Computed values

Q: What does DFT (PBEsol) give for a thin (100)-oriented layer of ScAu8Ag2 (ca. 14 Å thick, in the ordered crystal's own setting, outermost Ag sites occupied by Li)?
A: The mean distance to the nearest neighbour is 2.771 Å, the height between the outermost atoms is 13.10 Å and the distance from a replaced site to the nearest atom of the rest of the film is 2.652 Å.